Calculated properties

Calculations on RuNi₂Cu (space group R3m) with PBEsol yield a magnetic moment of 0.1 Bohr magnetons per atom.

Calculations on L10 NiFe (space group P4/mmm) (+1.5% [001] uniaxial strain, lateral dimensions fixed) with WC yield a computed bandgap of 0.0 eV.

Calculations on PtGeO₂ (space group P4mm) with PBE (remark: doubtful) yield a directionally averaged hole effective mass (harmonic mean) of 1.230 m_0.

Calculations on ordered W₀.₅Mo₀.₅ (space group Cmme) with PBEsol yield a largest W–ligand distance in the first coordination shell of 2.734 Å.